DFT results

According to optB88-vdW//rev-vdW-DF2, O<sub>2</sub>_ad → 2 O_ad on Ru(0001) with a preadsorbed O layer of 5.9 atoms nm⁻² (1.02 nm² cell) (remark: the same calculation in rev-vdW-DF2 missed its lab check on clean surfaces' barriers; no saddle, as the path falls straight to the products; the top lies below the separated reactants or products) has a maximum energy along the proposed reaction path, relative to the adsorbed reactant of -0.04 eV and a proposed-path E<sub>max</sub> relative to infinitely separated product adsorbates of 2.74 eV.